Calculated properties

Sc4TiCd5 (P4/mmm), +0.5% isotropic strain within the (110) plane by PBEsol+DMFT → largest persistent d-electron local moment in the paramagnet 0.811 Bohr magnetons, max. instantaneous d moment 1.915 Bohr magnetons, mass enhancement factor 1.222
Ca2SbPO6 (Cmcm) by r²SCAN → atomic volume 15.2 Å³ per atom
WMoCo (Imm2) by r²SCAN → lowest q = 0 optical phonon frequency ν_opt (minus sign if imaginary) 38.08 cm⁻¹
CZTS (Pm) by HSE12s → calculated band gap 0.51 eV
Ti3Ru5 (P4/mmm) by PET-OMat-S (machine-learned potential) → elastic stiffness coefficient c44 88.55 GPa, ν (Hill average) 0.316, longitudinal sound velocity v_l (polycrystalline) 6.006 km s⁻¹, shear sound speed (polycrystalline) 3.114 km s⁻¹, θ_D from the mean sound velocity 425.1 K
PtCo3Ni (R3m), -1.5% [010] uniaxial strain by GGA-PBEsol → atomic volume 11.6 Å³ per atom
PtRh3Al4 (Im-3m) by PBEsol+SOC → calculated band gap 0.00 eV
LaTaSbO6 (P312) by TM → formation energy per atom -2.57 eV atom⁻¹
barium fluoride (P4/nmm) by HISS → calculated band gap 9.44 eV [expt.: BaF2 (fluorite, Fm-3m): band gap 10.59 eV (low temperature)]
C2H3AgClN (P2_1/m) by r²SCAN+D3(BJ) → avg. 1NN shell distance (Ag site) 2.023 Å
ZnGa2GeO6 (P-6m2) by SevenNet-0 (machine-learned potential) (remark: doubtful: it includes the strain energy of another functional's geometry) → formation energy per atom -1.52 eV atom⁻¹
SrAg2S2 (C2/c) by r²SCAN+SOC → average electron effective mass 0.29 m0